compound; system; theory; remark; result
clean RuAl(110) surface; "P atom (in HP; bonded to H, and to 2 Ru of the surface) of reacted PH3 (split into HP (on Ru) and 2 × H (on Ru)), coverage 1.00 × 10¹⁴ cm⁻²"; r2SCAN+rVV10; other products may be lower; "bonded P–H distance 1.43 Å; P–Ru(surf) bond length 2.20 Å; height h above the top non-H atom of the adsorbate-free slab 1.7 Å"
pristine Ir(111); P atom (bonded to 3 H, and to Ir of the surface) of intact adsorbed PH3, coverage 0.98 × 10¹⁴ cm⁻²; r2SCAN+rVV10; at best metastable, as a reacted form is lower; "bonded P–H distance 1.41 Å; P–Ir(surf) bond length 2.23 Å; height h above the top non-H atom of the adsorbate-free slab 2.4 Å"